Calculated properties

We ran LAK on r2SCAN geometries on a Ga atom (bonded to 5 O; 3.15 Å from the defect) at an O vacancy (charge +2; the missing O was bonded to 2 Ga and 1 Zn; nearest metals Zn at 1.6 Å, Ga at 2.3 Å, Ga at 2.3 Å, Ga at 2.6 Å and Ga at 3.2 Å) in InGaZnO$_4$ in the amorphous state (remark: such values missed their lab check; a learned potential made the glass) and found that its quadrupole coupling C_Q of ⁷¹Ga is -17.3 MHz.

When the gas-phase dissociation Zr(NHMe)4⁺ → Zr(NHMe)3⁺ + NHMe is calculated with ωB97M-V//ωB97X-D3(BJ) (remark: not checked against measurements), the dissociation energy at 0 K is 2.05 eV.

We ran r2SCAN+rVV10 on tetragonal (P42/nmc) HfO2 with Gd on 6.25% of the cation sites and compensating vacancies on 1.56% of the O sites (clamped to the polar phase's (001) plane at -3% biaxial strain, in its own lowest orientation, one quasi-random Hf30Gd2O63 cell) (remark: not checked against measurements) and found that its shortest edge of the pseudocubic cell is 4.885 Å, its middle edge of the pseudocubic cell is 5.093 Å and its longest edge of the pseudocubic cell is 5.214 Å.

When the gas-phase dissociative electron attachment e⁻ + MoO2FCl → MoO2Cl⁻ + F is calculated with B2GP-PLYP-D3(BJ)//ωB97X-D3(BJ) (remark: not checked against measurements; a ground state's spin is unsure), the thermochemical threshold energy at 0 K is 3.36 eV.

We ran PBE0-D3(BJ) on r2SCAN+rVV10 geometries on the reaction Si-N + HBr → Si-Br + H-N of one molecule with one Si-N bond in hydrogenated amorphous silicon carbon nitride (SiCN:H) with 39 at.% H (model composition Si$_{36}$N$_{22}$C$_{28}$H$_{54}$) (a single 1.77 Å bond taken as typical, Si under attack has 3 Si–N and 1 Si–C bonds, leaving N bridges 3 Si with angles of 118° and 122° to the attacked bond) (remark: the same calculation in r2SCAN+rVV10 missed its lab check on reaction energies; the glass is a bond-switching model) and found that its reaction energy (from the free gas and the empty glass, negative if favourable) is -0.84 eV.

When cleavage of hydrogen from surface-bound CH$_2$NH$_2$, with CH$_2$NH and H both staying adsorbed, on TaSi$_2$(10-12) terminated by silicon is calculated with optB88-vdW//rev-vdW-DF2 (remark: not checked against measurements; the surface itself rearranges), the reaction energy (each species adsorbed separately) is -0.09 eV.

When the etch reaction HfF4(s) + THF(g) → HfF4(THF)(g) of HfF$_4$(s) (space group C2/c) is calculated with RPBE//r2SCAN+rVV10 (remark: only r2SCAN+rVV10 has a lab check's verdict), the overall reaction energy per atom removed is -0.03 eV.

When PF$_3$ on PF$_3$-precovered Ir(111) (precoverage 2.9 nm⁻²) (in-plane cell area 1.03 nm²) is calculated with rev-vdW-DF2, the shortest bond from adsorbate P to surface Ir is 2.15 Å and the F-P bond length within the adsorbate is 1.57 Å.

We ran scalar-relativistic MP2 on an isolated neutral Mn–Kr atom pair (lowest-energy state found, separate α and β spatial orbitals) (remark: less sure, as one determinant describes the pair poorly; unlike r2SCAN's) and found that its net number of unpaired spins (1.5 Å apart) is 5.

When the reaction O-H* + HfI4 → O-HfI3* + HI at a full inhibitor layer of (dimethylamino)trimethylsilane (bound by SiMe3(NMe2) + H* → SiC3H9* + C2H7N; 2.5 per nm²), less one molecule per cell, on amorphous HfO$_2$ surface with an OH density of 6.7 nm⁻² (surface cell area 1.19 nm², p = 10 Pa) is calculated with transition-state theory on r2SCAN+rVV10 (remark: not checked against measurements; one patch of a glass that a learned potential made; the rate leaves out the wait in a deeper state, so may be far too fast; with estimated vibrations), the Arrhenius activation energy of desorption of the gaseous product (250 °C) is 0.49 eV, the log10 of the prefactor of desorption of the gaseous product in s⁻¹ (250 °C) is 15.5 and the log10 of the rate constant of desorption of the gaseous product in s⁻¹ (250 °C) is 10.8.

We ran PBE0-D3(BJ)//ωB97X-D3(BJ) on the RhF$_2$⁻ + O dissociation channel of electron attachment to an isolated RhOF$_2$ molecule (remark: not checked against measurements) and found that its thermochemical threshold energy at 0 K is 0.60 eV.

We ran harmonic transition-state theory on RPBE//rev-vdW-DF2 on the reaction Mo((CH3)3CN)2(N(CH3)2)2* → Mo((CH3)3CN)(N(CH3)2)2* + (CH3)3CN* on Mo(110) precovered with 4.6 O per nm² (1.75 nm² cell) (remark: may be too fast, as any rise to the separated fragments isn't counted) and found that its log10 of the reaction probability per collision from the gas (300 °C, if the layer doesn't block it) is -17.8.